Computed values

Meep, on r2SCAN with the gap of HSE06 gives orthorhombic PdSe2 (gap: HSE06, wavelength: 273, period: 110, width: 33, height: 165) a polarization extinction ratio (PER) of the wire grid at 273 nm of 26.3 dB and a wire-grid transmittance T at λ = 273 nm of 44 %.
Meep, on r2SCAN gives ScHfAu4 (P4/mmm, tetragonal) (gap: HSE06, wavelength: 273, period: 110, width: 33, height: 165) a polarization extinction ratio (PER) of the wire grid at 273 nm of 39.6 dB and a wire-grid transmittance T at λ = 273 nm of 42 %.